First-principles data

According to SevenNet-l3i5 (machine-learned potential), rhombohedral CuZn<sub>5</sub>Ga<sub>4</sub> (No. 166) (remark: doubtful: it relaxed to a cell whose proportions differ from the given one's by over 8%) has a volume of 16 Å³ per atom.